First-principles data

bare Pt(111), surface Pt atom (bonded to 9 Pt, and to C of the adsorbate; 0.1 Å above the adsorbate-free surface's top heavy atom) beside the adsorbed product of the step RuCp2 → C10H9Ru* + H* (RuCp2 dissociates at a C-H bond of a ring), coverage 0.94 per nm² by PBEsol ΔSCF on r2SCAN+rVV10 geometries (remark: its lab check passed, but had no case like this; the program warned about the relaxation's electronic state; the product may have lower forms) => core-level Pt 4f7/2 binding energy (from the Fermi level, calibrated to one measured line) 71.73 eV, core-level Pt 4f7/2 binding-energy shift (relative to the substrate's own line) 0.67 eV